Calculated properties

## Mn10B4AsP in I422
r²SCAN results
bulk modulus: 165 GPa

## BaLaPd4GeSi3 in P4/mmm
r²SCAN results
bulk modulus: 77 GPa